Relaxed structures from a DFT study of B on Si's site next to Si on Hf's site in HfSiO4 (I41/amd)

They can include metastable forms and reference structures, such as a clean host or a free molecule. Learned potentials proposed many of the starting structures, and made any amorphous part.

A periodic cell (BHf29O120Si30, charge -1), relaxed in HSE06:
180
Lattice="9.8859 3.2953 8.9375 3.2953 -9.8859 -8.9375 -3.2953 9.8859 -8.9375" pbc="T T T"
O 0.029 1.185 -15.976
Si 0.014 -0.038 -14.906
O 1.206 -3.356 -14.5
O 1.218 -0.028 -13.819
Hf 3.29 -0.002 -13.393
Si 0.003 3.287 -13.406
O 3.292 -2.09 -12.992
O 3.239 2.078 -12.96
O 0.008 2.073 -12.332
O 0.017 4.506 -12.34
Si 3.301 -3.303 -11.914
Si 3.272 3.296 -11.89
O 2.073 -0.014 -11.491
O 4.498 0.011 -11.499
O -2.088 6.578 -11.501
O 2.089 -3.307 -10.838
O 4.514 -3.302 -10.838
O 2.065 3.299 -10.812
O 4.484 3.304 -10.824
Hf 6.59 3.294 -10.479
Si 3.33 -6.597 -10.42
Si 3.286 0.004 -10.417
Hf -0.011 3.275 -10.419
O 6.576 -1.213 -10.008
O -0.048 1.196 -10.003
O 6.585 1.214 -10.021
O 0.003 5.377 -10.012
O 3.34 -7.806 -9.335
O 3.336 -5.388 -9.336
O 3.295 -1.213 -9.346
O 3.281 1.219 -9.342
O 3.295 5.406 -9.336
Hf 3.298 -3.293 -8.933
Si 6.575 -0.001 -8.94
Hf 3.293 3.317 -8.925
Si 0.001 6.591 -8.939
O 1.213 -3.298 -8.527
O 5.383 -3.308 -8.522
O 1.2 3.302 -8.515
O 5.373 3.303 -8.524
O 7.814 3.29 -8.519
O 1.186 -0.006 -7.87
O 5.363 0.009 -7.859
O 7.795 -0.014 -7.865
O -1.212 6.57 -7.861
O 1.215 6.613 -7.859
O 5.539 -6.589 -7.831
Hf 3.348 -6.606 -7.459
Si 6.591 3.295 -7.458
Si 6.597 -3.311 -7.447
Hf 3.247 0.016 -7.439
Si -0.015 3.288 -7.446
Hf 3.304 6.665 -7.444
O 3.312 -4.516 -7.031
O 3.289 -2.085 -7.034
O 9.899 2.035 -7.037
O 3.279 2.117 -7.035
O 3.288 4.557 -7.029
O 6.599 -4.515 -6.355
O 6.589 -2.093 -6.38
O 0 2.088 -6.357
O 6.588 2.08 -6.381
O -0.013 4.507 -6.374
O 6.592 4.511 -6.382
O 0.001 8.673 -6.371
Si 3.295 -3.298 -5.957
Hf 6.568 -0.004 -5.97
Si 3.286 3.334 -5.96
Hf 0 6.587 -5.961
Hf 6.604 6.596 -5.972
Hf 6.591 -6.595 -5.888
O 4.51 -6.605 -5.557
O 8.676 -0.068 -5.564
O 2.09 6.643 -5.556
O 4.502 6.649 -5.559
O 8.689 6.582 -5.559
O 2.039 0.02 -5.548
O 4.474 0.014 -5.543
O 8.671 -3.398 -4.88
O 2.08 -3.3 -4.884
O 4.506 -3.294 -4.879
O 2.082 3.322 -4.876
O 4.504 3.318 -4.894
O 8.681 3.274 -4.906
O 2.072 9.983 -4.882
Hf 6.592 -3.3 -4.465
Si 9.884 -0.058 -4.475
Si 3.252 0.015 -4.469
Hf 0.008 3.282 -4.466
Hf 6.597 3.296 -4.477
Si 3.297 6.639 -4.467
O 6.582 -1.226 -4.088
O 6.592 1.193 -4.075
O 0.011 5.373 -4.056
O 6.59 5.399 -4.074
O 6.593 7.819 -4.091
O 6.533 -5.377 -4.026
O -0.023 1.213 -4.046
O 9.895 -5.457 -3.403
O 9.903 -1.271 -3.408
O 3.264 -1.206 -3.4
O 3.278 1.226 -3.377
O 9.888 1.169 -3.409
O 3.298 5.413 -3.391
O 3.283 7.855 -3.404
Hf 9.897 -3.378 -2.999
Hf 3.293 -3.292 -2.978
Si 6.588 -0.023 -3.002
Hf 3.344 3.313 -2.96
Hf 9.87 3.273 -2.972
Si 6.591 6.617 -3.004
Hf 3.291 9.966 -3.001
O 5.379 -3.27 -2.554
O 7.806 -3.293 -2.563
O 11.997 -3.301 -2.557
O 5.401 3.296 -2.63
O 7.813 3.292 -2.625
O 5.374 9.872 -2.567
O 1.256 3.294 -2.542
O 5.366 -0.07 -1.94
O 7.814 -0.073 -1.947
O 1.219 0 -1.905
O 5.369 6.668 -1.943
O 7.814 6.656 -1.943
Si 6.597 -3.271 -1.479
Hf 3.304 0.014 -1.482
Hf 9.882 -0.014 -1.5
Si 6.608 3.294 -1.512
Hf 3.308 6.607 -1.486
Si 6.585 9.859 -1.486
O 9.898 -4.512 -1.085
O 3.289 -2.078 -1.073
O 9.904 -2.086 -1.075
O 9.841 2.078 -1.072
O 3.449 2.097 -1.015
O 3.445 4.507 -1.021
O 6.591 1.983 -0.622
O 6.587 4.606 -0.622
O 6.602 -2.061 -0.393
O 6.587 8.651 -0.397
O 6.592 11.069 -0.405
Hf 6.591 0.082 -0.063
Hf 6.586 6.507 -0.062
Si 9.909 -3.297 -0.006
Si 9.799 3.283 0.041
Hf 6.591 13.153 0.001
Si 3.521 3.303 0.085
O 2.094 0.002 0.415
O 4.517 0.018 0.419
O 8.667 0.034 0.402
O 4.514 6.571 0.414
O 8.66 6.552 0.413
O 8.691 -3.285 1.072
O 11.129 -3.306 1.068
O 8.642 3.289 1.167
O 4.723 3.298 1.26
Si 3.305 0.006 1.495
Si 9.878 0.011 1.479
Hf 6.585 9.808 1.491
O 6.594 -0.986 1.882
O 6.594 7.574 1.883
O 6.515 1.555 1.997
O 6.521 5.035 1.998
Si 6.34 3.295 2.275
O 9.877 -1.208 2.547
O 3.301 1.211 2.586
O 9.889 1.209 2.571
Si 6.574 0.217 2.974
Hf 9.776 3.296 2.966
Si 6.583 6.372 2.977
O 7.603 3.294 3.513
O 5.372 3.295 3.651
O 7.795 0.115 4.04
O 7.804 6.478 4.046
Hf 9.877 0.014 4.458
B 6.582 3.294 4.639
O 9.858 2.085 4.885
O 6.594 2.16 5.535
Si 9.881 3.294 5.961
O 8.693 3.29 7.061

A periodic cell (BHf29O120Si30, charge -2, net moment 1 μB), relaxed in HSE06:
180
Lattice="9.8859 3.2953 8.9375 3.2953 -9.8859 -8.9375 -3.2953 9.8859 -8.9375" pbc="T T T"
O -0.005 1.221 -15.96
Si 0.003 0.004 -14.891
O 1.223 -3.292 -14.499
O 1.219 -0.005 -13.82
Hf 3.307 -0.006 -13.408
Si -0.017 3.326 -13.365
O 3.302 -2.077 -12.995
O 3.292 2.076 -12.986
O -0.002 2.047 -12.353
O -0.044 4.451 -12.218
Si 3.296 -3.294 -11.929
Hf 0.01 0.013 -11.913
Si 3.292 3.292 -11.913
O 2.1 0.003 -11.502
O 4.533 0.007 -11.502
O -1.967 6.59 -11.414
O 2.084 -3.289 -10.846
O 4.508 -3.295 -10.846
O 2.091 3.282 -10.825
O 4.512 3.291 -10.841
Si 3.28 -6.592 -10.428
Si 3.316 0.005 -10.429
Hf -0.006 3.344 -10.431
Hf 6.591 3.298 -10.426
O 6.619 -1.21 -10.019
O 0.008 1.229 -10.018
O 6.615 1.211 -10.017
O -0.052 5.475 -9.877
O 3.285 -5.376 -9.362
O 3.31 -1.21 -9.361
O 3.275 -7.798 -9.344
O 3.31 1.212 -9.347
O 3.287 5.374 -9.344
Hf 3.3 -9.874 -8.929
Hf 3.294 -3.293 -8.926
Si 0.004 0.019 -8.94
Si 6.62 0.001 -8.935
Hf 3.288 3.295 -8.933
B -0.017 6.591 -8.821
O 1.197 -3.288 -8.53
O 5.388 -3.294 -8.526
O 1.21 3.305 -8.519
O 5.378 3.291 -8.522
O 7.803 3.294 -8.52
O 5.37 -6.6 -7.859
O 1.216 0.008 -7.861
O 5.398 0.001 -7.865
O 7.835 0.016 -7.867
O -1.148 6.592 -7.9
O 1.129 6.59 -7.923
Hf 3.222 6.588 -7.487
Hf 3.282 -6.564 -7.43
Si 6.602 -3.299 -7.443
Hf 3.307 -0.021 -7.434
Si -0.006 3.296 -7.449
Si 6.589 3.293 -7.445
O 3.279 -4.503 -7.073
O 3.283 -2.082 -7.073
O 3.296 2.079 -7.026
O 9.898 2.089 -7.034
O 3.28 4.505 -7.037
O 6.646 -4.534 -6.404
O 6.652 -2.064 -6.405
O 0.002 2.078 -6.375
O 6.587 2.082 -6.37
O -0.009 4.494 -6.363
O 6.591 4.508 -6.372
O 0.006 8.689 -6.364
Hf 6.578 -6.578 -5.952
Si 3.289 -3.292 -5.952
Hf 0.012 -0.002 -5.957
Hf 6.604 -0.018 -5.959
Si 3.289 3.296 -5.956
Hf -0.001 6.592 -6.042
Hf 6.574 6.599 -5.964
O 2.072 6.59 -5.571
O 4.492 -6.557 -5.524
O 2.09 -0.017 -5.535
O 4.506 -0.03 -5.531
O 8.686 0.015 -5.546
O 4.498 6.584 -5.548
O 8.665 6.612 -5.534
O 1.967 -3.292 -5.074
O 4.62 -3.294 -5.101
O 8.655 -3.295 -4.863
O 2.075 3.302 -4.883
O 4.507 3.314 -4.887
O 8.672 3.284 -4.884
O 2.097 9.891 -4.881
Si 9.897 0.006 -4.477
Hf -0.014 3.303 -4.47
Hf 6.589 3.296 -4.47
Si 3.282 6.588 -4.483
Hf 6.48 -3.296 -4.435
Si 3.295 -0.026 -4.43
O 6.599 -5.391 -4.056
O 6.603 -1.2 -4.062
O -0.002 1.21 -4.054
O 6.587 1.221 -4.05
O -0.004 5.374 -4.056
O 6.587 5.38 -4.055
O 6.599 7.808 -4.053
O 9.884 -5.385 -3.391
O 9.901 -1.207 -3.4
O 9.901 1.216 -3.397
O 3.304 1.253 -3.418
O 3.275 5.38 -3.4
O 3.284 7.803 -3.405
O 3.261 -1.151 -3.284
Hf 9.856 -3.294 -2.987
Si 0.002 0 -2.976
Si 6.589 0.002 -2.981
Hf 3.286 3.286 -2.978
Si 6.588 6.594 -2.98
Hf 3.334 9.883 -2.983
O 5.384 -3.296 -2.567
O 11.957 -3.301 -2.57
O 1.202 3.29 -2.563
O 5.377 3.3 -2.565
O 7.803 3.297 -2.564
O 5.449 9.887 -2.567
O 7.828 -3.297 -2.52
Si 3.105 -3.297 -2.272
O 1.196 0.024 -1.88
O 5.389 0.011 -1.891
O 7.809 0.001 -1.914
O 5.366 6.595 -1.916
O 7.781 6.571 -1.882
Si 6.57 -3.298 -1.496
Hf 3.294 -0.048 -1.495
Hf 9.89 0.003 -1.494
Si 6.589 3.295 -1.49
Hf 3.288 6.584 -1.489
Si 6.635 9.889 -1.469
O 9.891 -4.513 -1.07
O 9.887 -2.079 -1.073
O 3.286 2.068 -1.081
O 9.889 2.094 -1.074
O 3.289 4.497 -1.073
O 3.244 -2.18 -0.941
O 6.583 -2.085 -0.406
O 6.595 2.082 -0.414
O 6.58 4.504 -0.411
O 6.602 8.671 -0.404
O 6.606 11.107 -0.405
Si 9.865 -3.295 0.002
Hf 6.586 -0.008 -0.004
Si 3.287 3.277 -0.001
Hf 6.585 6.587 0.005
O 2.077 0.008 0.425
O 4.509 -0.007 0.416
O 8.664 0.005 0.391
O 4.508 6.584 0.394
O 8.662 6.584 0.423
O 8.646 -3.308 1.068
O 11.078 -3.292 1.082
O 4.507 3.271 1.067
O 8.672 3.317 1.068
Si 3.296 0.003 1.489
Si 9.866 0.005 1.48
Hf 6.587 3.293 1.49
Hf 6.657 9.888 1.474
O 6.588 -1.214 1.904
O 6.603 1.21 1.904
O 6.569 5.377 1.908
O 6.584 7.801 1.908
O 9.818 -1.22 2.536
O 9.821 1.23 2.537
O 3.298 1.219 2.565
Si 6.608 -0.003 2.983
Si 6.559 6.59 2.99
O 5.38 3.281 3.392
O 7.806 3.3 3.393
O 7.791 6.583 4.048
O 7.815 -0.002 4.064
Hf 9.961 0.001 4.438
Si 6.592 3.292 4.467
O 9.902 2.08 4.889
O 6.6 2.079 5.544
O 8.668 3.291 7.032

A periodic cell (BHf29O120Si30, charge -3), relaxed in HSE06:
180
Lattice="9.8859 3.2953 8.9375 3.2953 -9.8859 -8.9375 -3.2953 9.8859 -8.9375" pbc="T T T"
O -0.005 1.184 -15.971
O 1.224 -3.304 -14.47
O 1.23 -0.078 -13.848
Hf 3.318 -0.003 -13.402
Si 0.002 3.213 -13.409
O 3.308 -2.088 -12.983
O 3.292 2.072 -12.985
O 0.012 1.92 -12.439
O -0.012 4.319 -12.279
Si 3.298 -3.301 -11.91
Hf 0.012 -0.036 -11.92
Si 3.296 3.293 -11.918
O 2.105 -0.021 -11.507
O 4.536 0 -11.502
O -2.208 6.726 -11.409
O 2.082 -3.299 -10.838
O 4.511 -3.304 -10.837
O 2.105 3.264 -10.823
O 4.517 3.304 -10.849
Hf 0.002 3.353 -10.47
Si 3.297 -6.611 -10.428
Si 3.321 -0.006 -10.432
Hf 6.586 3.302 -10.426
O 6.568 -1.211 -9.998
O 0.008 1.21 -10.043
O 6.565 1.222 -10.001
O -0.014 5.247 -9.784
O 3.281 -7.821 -9.352
O 3.295 -5.39 -9.362
O 3.303 -1.221 -9.36
O 3.312 1.202 -9.349
O 3.305 5.383 -9.331
Si -0.002 0.019 -8.954
Hf 3.284 -3.307 -8.911
Si 6.576 0.006 -8.93
Hf 3.28 3.295 -8.935
Si -0.002 6.57 -8.915
O 1.193 -3.29 -8.519
O 5.378 -3.304 -8.516
O 1.235 3.229 -8.487
O 5.373 3.304 -8.523
O 7.797 3.273 -8.523
O 5.378 -6.598 -7.875
O 1.207 0.008 -7.872
O 5.363 -0.001 -7.854
O 7.782 0.019 -7.862
O -1.201 6.616 -7.814
O 1.224 6.641 -7.841
Si -0.009 3.284 -7.459
Hf 3.294 -6.607 -7.446
Si 6.604 -3.296 -7.446
Hf 3.288 -0.024 -7.444
Si 6.585 3.29 -7.448
Hf 3.296 6.597 -7.449
O 3.249 -4.521 -7.055
O 3.253 -2.091 -7.066
O 9.894 2.058 -7.079
O 3.319 2.076 -7.02
O 3.291 4.51 -7.03
O 6.652 -4.54 -6.419
O 6.647 -2.06 -6.412
O -0.006 2.085 -6.358
O 6.563 2.078 -6.373
O 0.01 4.508 -6.386
O 6.598 4.505 -6.376
O 0.018 8.681 -6.363
Hf 6.585 -6.579 -5.961
Hf 6.598 -0.02 -5.955
Si 3.298 3.297 -5.958
Si 9.895 3.254 -5.976
Hf -0.012 6.595 -5.959
Hf 6.603 6.608 -5.965
Si 3.266 -3.304 -5.944
O 4.506 -6.622 -5.569
O 2.067 0.025 -5.557
O 8.668 0.011 -5.555
O 8.677 6.549 -5.565
O 4.489 -0.044 -5.52
O 2.085 6.597 -5.534
O 4.512 6.588 -5.541
O 4.617 -3.287 -5.12
O 1.948 -3.254 -5.032
O 8.661 -3.272 -4.877
O 8.669 3.215 -4.914
O 2.082 3.307 -4.886
O 4.512 3.322 -4.885
O 2.097 9.896 -4.882
Si 3.261 0.017 -4.456
Si 9.882 -0.011 -4.49
Hf -0.007 3.298 -4.484
Hf 6.6 3.294 -4.475
Si 3.3 6.601 -4.465
Hf 6.482 -3.294 -4.428
O 6.604 -5.398 -4.07
O 6.616 -1.193 -4.069
O 6.596 5.377 -4.06
O 6.604 7.801 -4.059
O -0.004 1.23 -4.049
O 6.569 1.222 -4.045
O 0.004 5.373 -4.049
O 9.891 -5.378 -3.402
O 9.887 -1.214 -3.397
O 9.88 1.187 -3.389
O 3.313 1.268 -3.424
O 3.292 5.387 -3.391
O 3.306 7.811 -3.386
O 3.131 -1.12 -3.318
Hf 9.893 -3.291 -3.003
Si 6.579 0 -2.979
Hf 3.298 3.306 -2.981
Si 6.593 6.594 -2.986
Hf 3.386 9.892 -2.938
Si 2.868 -3.052 -2.783
O 5.527 -3.257 -2.603
O 11.981 -3.301 -2.581
O 1.22 3.29 -2.562
O 5.379 3.311 -2.566
O 7.801 3.289 -2.572
O 7.936 -3.31 -2.472
O 5.418 9.89 -2.451
O 1.186 0.043 -1.888
O 5.367 -0.007 -1.902
O 7.793 0.002 -1.903
O 5.366 6.596 -1.928
O 7.787 6.557 -1.898
Si 6.65 -3.29 -1.49
Hf 3.278 -0.011 -1.483
Hf 9.883 -0.009 -1.487
Si 6.593 3.315 -1.489
Hf 3.295 6.597 -1.48
B 6.541 9.93 -1.476
O 9.938 -4.521 -1.064
O 9.929 -2.078 -1.065
O 3.298 2.083 -1.084
O 9.883 2.075 -1.066
O 3.299 4.509 -1.073
O 3.202 -2.059 -0.997
O 6.597 8.766 -0.518
O 6.546 11.047 -0.493
O 6.626 -2.08 -0.387
O 6.593 2.093 -0.418
O 6.576 4.528 -0.418
Si 9.899 -3.3 -0.005
Hf 6.594 0 0.008
Si 3.298 3.291 -0.005
Hf 6.596 6.68 -0.045
Hf 6.582 13.108 -0.028
O 2.077 0.02 0.426
O 4.515 0.007 0.427
O 8.667 -0.003 0.4
O 8.641 6.537 0.444
O 4.504 6.606 0.382
O 8.681 -3.313 1.066
O 11.101 -3.297 1.08
O 4.512 3.271 1.065
O 8.667 3.327 1.058
Hf 6.591 9.886 1.355
Si 3.296 0.004 1.495
Si 9.867 0.004 1.504
Hf 6.588 3.327 1.48
O 6.616 -1.2 1.923
O 6.617 1.223 1.911
O 6.549 5.389 1.902
O 6.571 7.82 1.863
O 9.828 -1.228 2.545
O 9.81 1.241 2.539
O 3.3 1.216 2.57
Si 6.614 0.016 2.999
Hf 9.875 3.29 2.969
Si 6.555 6.612 2.963
O 5.377 3.277 3.392
O 7.796 3.318 3.385
O 7.798 6.614 4.017
O 7.818 0.011 4.094
Si 6.589 3.294 4.465
Hf 9.906 0.015 4.568
O 9.864 2.118 4.866
O 6.603 2.086 5.546
Si 9.874 3.308 5.959
O 8.655 3.301 7.024

A periodic cell (BHf29O120Si30, charge -1), relaxed in DD-r2SCAN (26.9% exact exchange):
180
Lattice="9.8282 3.2761 8.9057 3.2761 -9.8282 -8.9057 -3.2761 9.8282 -8.9057" pbc="T T T"
O 0.028 1.18 -15.912
O 1.198 -3.336 -14.44
O 1.21 -0.027 -13.771
Si 0.003 3.268 -13.355
Hf 3.268 -0.001 -13.342
O 3.27 -2.075 -12.938
O 3.221 2.066 -12.907
O 0.007 2.059 -12.288
O 0.016 4.482 -12.297
Si 3.279 -3.283 -11.868
Si 3.252 3.277 -11.845
O 4.47 0.012 -11.45
O -2.077 6.54 -11.453
O 2.056 -0.013 -11.443
O 2.072 -3.288 -10.8
O 4.487 -3.281 -10.8
O 2.05 3.281 -10.775
O 4.458 3.285 -10.786
Si 3.308 -6.559 -10.379
Si 3.263 0.005 -10.376
Hf -0.013 3.257 -10.378
Hf 6.549 3.275 -10.439
O 6.534 -1.206 -9.965
O -0.056 1.191 -9.959
O 6.543 1.209 -9.978
O 0.001 5.344 -9.969
O 3.32 -7.762 -9.303
O 3.316 -5.355 -9.303
O 3.27 -1.206 -9.312
O 3.257 1.214 -9.309
O 3.274 5.374 -9.304
Hf 3.276 -3.273 -8.897
Si 6.532 0.001 -8.904
Hf 3.271 3.3 -8.89
Si -0.001 6.553 -8.903
O 1.205 -3.279 -8.489
O 5.348 -3.289 -8.483
O 1.193 3.283 -8.478
O 5.338 3.284 -8.486
O 7.767 3.271 -8.481
O 5.507 -6.55 -7.804
O 1.167 -0.005 -7.842
O 5.324 0.01 -7.832
O 7.746 -0.013 -7.837
O -1.21 6.532 -7.833
O 1.207 6.576 -7.832
Hf 3.331 -6.568 -7.429
Si 6.556 -3.29 -7.416
Hf 3.22 0.017 -7.41
Si -0.017 3.269 -7.415
Si 6.55 3.277 -7.428
Hf 3.283 6.63 -7.413
O 3.291 -4.491 -6.999
O 3.267 -2.07 -7.001
O 9.839 2.021 -7.004
O 3.257 2.104 -7.003
O 3.267 4.534 -6.997
O 6.547 -2.078 -6.357
O 6.546 2.067 -6.359
O -0.014 4.483 -6.352
O 6.552 4.487 -6.359
O 6.56 -4.49 -6.334
O -0.003 2.075 -6.334
O -0.002 8.622 -6.348
Hf 6.555 -6.555 -5.865
Si 3.273 -3.278 -5.933
Hf 6.524 -0.003 -5.944
Si 9.839 3.238 -5.943
Si 3.265 3.316 -5.936
Hf -0.002 6.55 -5.937
Hf 6.565 6.557 -5.947
O 4.486 -6.566 -5.529
O 8.619 -0.067 -5.536
O 2.019 0.02 -5.521
O 4.444 0.015 -5.517
O 8.636 6.544 -5.531
O 2.073 6.606 -5.527
O 4.477 6.611 -5.531
O 8.617 -3.376 -4.865
O 2.064 -3.28 -4.867
O 4.479 -3.274 -4.862
O 2.066 3.303 -4.859
O 4.477 3.299 -4.877
O 8.626 3.255 -4.889
O 2.056 9.924 -4.867
Si 9.822 -0.057 -4.456
Si 3.228 0.016 -4.451
Hf 6.556 3.277 -4.457
Hf 6.552 -3.28 -4.446
Hf 0.006 3.264 -4.447
Si 3.276 6.601 -4.447
O 6.54 -1.219 -4.066
O 6.55 1.189 -4.052
O 6.55 5.365 -4.051
O 6.554 7.775 -4.069
O 6.496 -5.344 -4.006
O -0.027 1.208 -4.024
O 0.008 5.341 -4.034
O 9.836 -5.422 -3.395
O 9.842 -1.265 -3.396
O 3.241 -1.2 -3.389
O 3.255 1.221 -3.367
O 9.828 1.165 -3.397
O 3.276 5.381 -3.379
O 3.262 7.812 -3.392
Hf 9.838 -3.357 -2.985
Hf 3.271 -3.272 -2.964
Si 6.546 -0.021 -2.987
Hf 9.81 3.255 -2.958
Si 6.551 6.578 -2.989
Hf 3.269 9.907 -2.987
Hf 3.321 3.295 -2.946
O 5.366 3.277 -2.613
O 7.765 3.274 -2.608
O 5.338 9.814 -2.55
O 7.76 -3.272 -2.547
O 11.923 -3.281 -2.54
O 5.344 -3.25 -2.538
O 1.248 3.275 -2.526
O 5.33 -0.068 -1.932
O 7.767 -0.071 -1.94
O 1.21 0 -1.9
O 5.334 6.629 -1.935
O 7.767 6.616 -1.935
Si 6.557 -3.25 -1.471
Hf 3.281 0.015 -1.473
Hf 9.821 -0.013 -1.49
Si 6.566 3.276 -1.503
Hf 3.286 6.568 -1.477
Si 6.544 9.802 -1.477
O 9.839 -4.487 -1.074
O 3.267 -2.064 -1.062
O 9.844 -2.072 -1.063
O 9.775 2.064 -1.06
O 3.428 2.083 -1.004
O 3.424 4.483 -1.01
O 6.549 1.973 -0.617
O 6.544 4.579 -0.616
O 6.562 -2.046 -0.392
O 6.546 8.598 -0.396
O 6.55 11.006 -0.405
Hf 6.55 0.08 -0.055
Hf 6.546 6.472 -0.055
Si 9.85 -3.278 -0.002
Si 9.728 3.265 0.045
Hf 6.551 13.076 0.004
Si 3.504 3.284 0.087
O 2.078 0.003 0.421
O 4.491 0.017 0.426
O 8.612 0.033 0.409
O 4.487 6.535 0.421
O 8.605 6.516 0.42
O 8.637 -3.266 1.068
O 11.066 -3.287 1.063
O 4.704 3.28 1.249
O 8.572 3.271 1.162
Si 3.283 0.007 1.494
Si 9.819 0.011 1.478
Hf 6.543 9.748 1.49
O 6.553 -0.989 1.885
O 6.553 7.54 1.885
O 6.479 1.543 1.993
O 6.485 5.01 1.994
Si 6.308 3.277 2.257
O 9.818 -1.202 2.538
O 3.282 1.207 2.575
O 9.828 1.204 2.562
Si 6.534 0.213 2.966
Hf 9.711 3.277 2.961
Si 6.543 6.339 2.968
O 7.562 3.275 3.499
O 5.343 3.276 3.631
O 7.749 0.112 4.024
O 7.758 6.443 4.03
Hf 9.818 0.013 4.446
B 6.543 3.276 4.62
O 9.796 2.071 4.875
O 6.554 2.145 5.511
Si 9.819 3.275 5.943
O 8.637 3.271 7.036

A periodic cell (BHf29O120Si30, charge -2, net moment 1 μB), relaxed in DD-r2SCAN (26.9% exact exchange):
180
Lattice="9.8282 3.2761 8.9057 3.2761 -9.8282 -8.9057 -3.2761 9.8282 -8.9057" pbc="T T T"
O -0.006 1.215 -15.898
Si 0.002 0.003 -14.837
O 1.216 -3.274 -14.442
O 1.212 -0.006 -13.773
Hf 3.286 -0.006 -13.36
Si -0.019 3.309 -13.317
O 3.281 -2.064 -12.944
O 3.271 2.061 -12.935
O -0.003 2.035 -12.313
O -0.048 4.428 -12.178
Si 3.275 -3.275 -11.885
Hf 0.008 0.013 -11.87
Si 3.271 3.272 -11.869
O 2.084 0.002 -11.456
O 4.507 0.005 -11.456
O -1.954 6.551 -11.368
O 2.069 -3.27 -10.81
O 4.482 -3.277 -10.81
O 2.075 3.262 -10.789
O 4.485 3.27 -10.805
Si 3.259 -6.554 -10.39
Si 3.296 0.004 -10.391
Hf -0.007 3.327 -10.393
Hf 6.551 3.278 -10.388
O 6.579 -1.205 -9.978
O 0.006 1.224 -9.978
O 6.576 1.204 -9.976
O -0.053 5.441 -9.846
O 3.254 -7.754 -9.313
O 3.264 -5.343 -9.331
O 3.289 -1.206 -9.33
O 3.29 1.206 -9.317
O 3.267 5.34 -9.313
Hf 3.279 -9.817 -8.896
Hf 3.273 -3.274 -8.892
Si 0.002 0.019 -8.908
Si 6.58 0 -8.901
Hf 3.267 3.275 -8.9
B -0.017 6.552 -8.792
O 1.19 -3.269 -8.494
O 5.353 -3.276 -8.49
O 1.202 3.287 -8.483
O 5.344 3.271 -8.487
O 7.758 3.274 -8.484
O -1.146 6.553 -7.876
O 1.124 6.551 -7.899
O 5.335 -6.563 -7.834
O 1.209 0.008 -7.836
O 5.364 0 -7.84
O 7.79 0.015 -7.842
Hf 3.203 6.549 -7.458
Hf 3.261 -6.527 -7.403
Si 6.562 -3.281 -7.415
Hf 3.287 -0.021 -7.407
Si -0.008 3.277 -7.422
Si 6.549 3.273 -7.417
O 3.258 -4.479 -7.042
O 3.262 -2.069 -7.042
O 3.276 2.064 -6.996
O 9.838 2.075 -7.003
O 3.26 4.48 -7.006
O 6.607 -4.51 -6.383
O 6.613 -2.052 -6.384
O 0 2.065 -6.355
O 6.551 4.482 -6.352
O 6.546 2.067 -6.349
O -0.011 4.47 -6.343
O 0.005 8.635 -6.344
Hf -0.002 6.552 -6.019
Hf 6.538 -6.541 -5.929
Si 3.268 -3.274 -5.928
Hf 0.01 -0.002 -5.935
Hf 6.564 -0.018 -5.936
Si 3.268 3.276 -5.934
Hf 6.534 6.56 -5.941
O 4.466 -6.518 -5.5
O 2.075 -0.017 -5.511
O 4.481 -0.032 -5.506
O 8.632 0.015 -5.521
O 2.056 6.55 -5.546
O 4.471 6.544 -5.522
O 8.611 6.573 -5.51
O 1.953 -3.274 -5.056
O 4.592 -3.276 -5.084
O 2.059 3.281 -4.869
O 4.481 3.294 -4.872
O 8.618 3.264 -4.87
O 2.081 9.832 -4.867
O 8.6 -3.276 -4.848
Si 9.838 0.006 -4.459
Hf -0.016 3.283 -4.453
Hf 6.549 3.276 -4.453
Si 3.261 6.548 -4.465
Hf 6.444 -3.278 -4.415
Si 3.274 -0.029 -4.414
O 6.561 -5.36 -4.037
O 6.565 -1.195 -4.042
O -0.004 1.205 -4.035
O 6.547 1.215 -4.03
O -0.006 5.34 -4.037
O 6.548 5.346 -4.036
O 6.558 7.763 -4.032
O 9.825 -5.353 -3.382
O 9.842 -1.202 -3.39
O 3.284 1.244 -3.41
O 9.842 1.211 -3.387
O 3.254 5.345 -3.39
O 3.263 7.758 -3.395
O 3.237 -1.148 -3.276
Hf 9.798 -3.275 -2.975
Si 0 0 -2.964
Si 6.55 0.001 -2.969
Hf 3.265 3.265 -2.966
Si 6.548 6.554 -2.968
Hf 3.313 9.824 -2.971
O 5.348 -3.278 -2.551
O 11.883 -3.282 -2.556
O 5.342 3.28 -2.55
O 5.415 9.829 -2.552
O 7.779 -3.278 -2.506
O 1.194 3.27 -2.549
O 7.758 3.278 -2.549
Si 3.085 -3.279 -2.267
O 1.189 0.025 -1.876
O 5.354 0.01 -1.887
O 7.764 0.001 -1.909
O 7.735 6.531 -1.878
O 5.331 6.554 -1.912
Si 6.528 -3.28 -1.488
Hf 3.273 -0.051 -1.489
Hf 9.831 0.004 -1.487
Si 6.549 3.275 -1.483
Hf 3.267 6.544 -1.482
Si 6.596 9.83 -1.463
O 9.832 -4.488 -1.061
O 9.827 -2.066 -1.064
O 3.265 2.051 -1.072
O 9.83 2.081 -1.065
O 3.268 4.47 -1.064
O 3.224 -2.167 -0.942
O 6.544 -2.072 -0.407
O 6.556 2.068 -0.416
O 6.539 4.479 -0.411
O 6.562 8.618 -0.406
O 6.566 11.043 -0.407
Si 9.805 -3.276 0.003
Hf 6.546 -0.009 -0.003
Si 3.267 3.255 0
Hf 6.545 6.548 0.006
O 2.062 0.005 0.428
O 4.483 -0.01 0.42
O 8.611 0.004 0.395
O 4.481 6.545 0.398
O 8.608 6.546 0.427
O 8.592 -3.29 1.062
O 11.014 -3.273 1.075
O 4.481 3.25 1.061
O 8.618 3.298 1.061
Si 3.276 0.001 1.484
Si 9.807 0.005 1.477
Hf 6.547 3.273 1.486
Hf 6.616 9.83 1.47
O 6.549 -1.21 1.903
O 6.563 1.203 1.902
O 6.528 5.343 1.907
O 6.542 7.757 1.906
O 9.759 -1.215 2.525
O 9.761 1.224 2.526
O 3.277 1.211 2.553
Si 6.568 -0.004 2.973
Si 6.518 6.552 2.98
O 5.345 3.26 3.385
O 7.76 3.28 3.386
O 7.77 -0.003 4.047
O 7.744 6.544 4.031
Hf 9.898 0 4.426
Si 6.552 3.272 4.453
O 9.842 2.066 4.878
O 6.56 2.065 5.522
O 8.614 3.272 7.004
